DFT results

Q: What does DFT-PBEsol give for Ge<sub>Ta</sub> (next to 3 N and 3 O) in TaNO (C2/m) (1 in 12) (remark: doubtful: it relaxed to a cell whose proportions differ from the given one's by over 8%)?
A: The total magnetization of the cell is 1 μ_B and the largest single-site spin moment (m<sub>max</sub>) is 0.366 μ_B.